Computed values

DFT-PBEsol gives orthorhombic NaTlS(100) surface (Pnma) a specific surface energy of 0.26 J/m2.
DFT-r2SCAN gives cubic GaSn₇(100) surface (P4̄3m) (remark: perhaps lowered by a distortion) a specific surface energy of 0.63 J/m2.
DFT-r2SCAN predicts that rhombohedral Ti₄In₂B₂C(0001) surface (R3̄m) has a specific surface energy of 1.86 J/m2.
DFT-r2SCAN gives rhombohedral RbPbNb₃MoO₁₂(101̄4) surface (R3m) a specific surface energy of 0.57 J/m2.
DFT-r2SCAN gives the (001) surface of SrZrSb (P4/nmm) a specific surface energy of 0.32 J/m2.
DFT-r2SCAN gives hexagonal Ga₅Al₇O₁₆(0001) surface (P6₃/mmc) (same orientation, cut at a different position) (remark: may be polar) a specific surface energy of 0.93 J/m2.
r2SCAN+rVV10 predicts that orthorhombic Cs₂In₂Sb₂I(001) surface (Immm) has a specific surface energy of 0.26 J/m2.
r2SCAN+D4 predicts that triclinic (BF₃)(SOClF)(CF₄)₂(001) surface (P1) has a specific surface energy of 0.08 J/m2.
r2SCAN+rVV10 predicts that the (101) surface of CaZnNI (Pbca) has a specific surface energy of 0.56 J/m2.
DFT-r2SCAN gives trigonal Ta₉Os₈AuSn₃Sb₆(21̄1̄4) surface (P31m) (remark: may be polar) a specific surface energy of 2.13 J/m2.
DFT-PBEsol gives hexagonal Mo₂SiAs(112̄1) surface (P6̄m2) a specific surface energy of 2.39 J/m2.
r2SCAN+rVV10 predicts that orthorhombic CsPbF₃(011) surface (Amm2) has a specific surface energy of 0.19 J/m2.
r2SCAN+rVV10 gives the (10-12) surface of TlSr6Ag3Te14 (P63/mcm) a specific surface energy of 0.48 J/m2.
DFT-r2SCAN predicts that tetragonal Os₄Al₄Ge₃(104) surface (P4̄c2) (remark: may be polar) has a specific surface energy of 1.95 J/m2.
r2SCAN+rVV10 gives rhombohedral (As₂)(S₆)₂(As₄O₆)₂(0001) surface (R3̄m) a specific surface energy of 0.14 J/m2.
r2SCAN+U predicts that the (100) surface of Ag2BiNi2(AsO4)3 (I41/acd) (remark: may be polar) has a specific surface energy of 0.85 J/m2.
r2SCAN+rVV10 predicts that hexagonal In₄AsP₃(213̄0) surface (P6₃mc) has a specific surface energy of 0.73 J/m2.
r2SCAN+rVV10 gives orthorhombic In₄Bi₃(131) surface (Cmcm) (remark: perhaps lowered by a distortion) a specific surface energy of 0.57 J/m2.
r2SCAN+rVV10 gives orthorhombic Cs₂TeSe₂(101) surface (Cmc2₁) a specific surface energy of 0.31 J/m2.
r2SCAN+U+rVV10 predicts that monoclinic MnV₅Cl₁₂(023) surface (C2/m) has a specific surface energy of 0.46 J/m2.
DFT-r2SCAN gives trigonal CuScTe₂(011̄3) surface (P3m1) a specific surface energy of 0.28 J/m2.
r2SCAN+U predicts that trigonal NaNiIO₆(0001) surface (P312) (NM calculation) has a specific surface energy of 1.61 J/m2.
DFT-r2SCAN predicts that triclinic Cs₄Sc₂S₅(001) surface (P1̄) has a specific surface energy of 0.21 J/m2.
DFT-PBEsol gives the (0001) surface of Ni4Be4P (R3m) (no spin) a specific surface energy of 1.84 J/m2.
DFT-r2SCAN gives the (010) surface of Sr2LaGeN (Pnma) (remark: may be polar) a specific surface energy of 0.89 J/m2.
r2SCAN+rVV10 gives trigonal LaMg₂Bi₂(011̄3) surface (P3̄m1) a specific surface energy of 0.56 J/m2.
r2SCAN+rVV10 gives the (010) surface of Cs2Te2S (P21) a specific surface energy of 0.24 J/m2.
DFT-r2SCAN gives tetragonal Li₂BaSiS₄(101) surface (I4̄2m) a specific surface energy of 0.59 J/m2.
DFT-r2SCAN gives δ3-MoN(303̄1) surface a specific surface energy of 2.44 J/m2.
r2SCAN+rVV10 gives monoclinic InSb₃Te₆(102) surface (P2₁/m) (remark: may be polar) a specific surface energy of 0.28 J/m2.
r2SCAN+rVV10 predicts that rhombohedral Si₆O₉N₂(112̄0) surface (R3̄c) has a specific surface energy of 1.80 J/m2.
DFT-r2SCAN predicts that rhombohedral Na₃Zr₄Se₇(32̄1̄2) surface (R3) has a specific surface energy of 0.36 J/m2.